Ba4SnGeO8 in Pm, no. 6 by DFT-HSE06 => alloy formation enthalpy from the Ama2 parent compounds Ba2GeO4 and Ba2SnO4 5.933 meV/atom